Calculated properties

compound, space group, system, method, remark, surface energy [J/m2]
ordered CoGa0.8Al0.2(110), No. 123, d_slab = 4.0 Å, HSEsol, doubtful: it includes the strain energy of another functional's geometry, 1.23
Mg4Ag3Sn(11-20), No. 166, d_slab = 4.7 Å, DFT-r2SCAN, -, 0.72
SrPt2CuGa(100), No. 119, d_slab = 6.3 Å, HISS, doubtful: it includes the strain energy of another functional's geometry, 1.03
scheelite-type CsTcO4(001), -, d_slab = 13.9 Å, DFT-r2SCAN, -, 0.14
Ta8Ni, I4/mmm, "(110) surface, 20.2 Å film", optPBE-vdW, doubtful: it includes the strain energy of another functional's geometry, 2.63
Cs2KInCl6(110), No. 225, d_slab = 15.4 Å, r2SCAN+SOC, doubtful: it includes the strain energy of another functional's geometry, 0.18
Cs4BeP2, R-3m, "(10-10) surface, 5.2 Å film", r2SCAN+SOC, doubtful: it includes the strain energy of another functional's geometry, 0.24
Ag2Zn2TeO6, C2/m, "(010) surface, 13.8 Å film", DFT-r2SCAN, -, 0.68
Co3PdNi2, P4/mmm, "(101) surface, 7.3 Å film", EAM (force field), -, 2.01
CdZn3Se2Te2(11-20), No. 160, d_slab = 6.3 Å, vdW-DF3-opt1, doubtful: it includes the strain energy of another functional's geometry, 0.43
WPt4, I4/m, "(110) surface, 4.4 Å film", EAM (force field), -, 2.34
Ca2CdBi2, Cmc21, "(100) surface, 9.5 Å film", vdW-DF3-opt1, doubtful: it includes the strain energy of another functional's geometry, 0.80